According to r2SCAN, BaTiCuAs2 (barium titanium copper arsenide) [No. 119] has an As 4s orbital occupancy per atom of 1.7, an occupied As 4s band center relative to the Fermi level of -11.55 eV, an As 4p orbital occupancy per atom of 4.3 and an occupied As 4p band center relative to the Fermi level of -3.52 eV.

According to r2SCAN, La4Ir2Au [Pnma] has an Au 5d orbital occupancy per atom of 9.6 and an occupied Au 5d band center relative to the Fermi level of -4.78 eV.

According to r2SCAN+U, Mn3Ti3Sb2O16 [No. 1] has a Sb 5p orbital occupancy per atom of 1.0, a Sb 5p-band center vs. VBM (occupied states) of -5.92 eV, an O 2p orbital occupancy per atom of 4.9 and an O 2p-band center vs. VBM (occupied states) of -3.71 eV.

At the r2SCAN level, barium chromate [No. 14] shows a Ba 5p orbital occupancy per atom of 5.9, a Ba 5p-band center vs. VBM (occupied states) of -9.70 eV, a Cr 3d orbital occupancy per atom of 3.9, a Cr 3d-band center vs. VBM (occupied states) of -3.37 eV, an O 2p orbital occupancy per atom of 4.8 and an O 2p-band center vs. VBM (occupied states) of -1.81 eV.